Calculated properties

pristine Mo(110), TaCl5 adsorbed, simulation cell cross-section 1.12 nm²
functional: r2SCAN+rVV10
d_min(Ta_molecule–Mo_surface): 2.76 Å
d_min(Cl_molecule–Mo_surface): 2.46 Å
Δd_max(Ta–Cl)/d0 upon adsorption: 13 %
total Bader charge of the adsorbed molecule: -1.38 e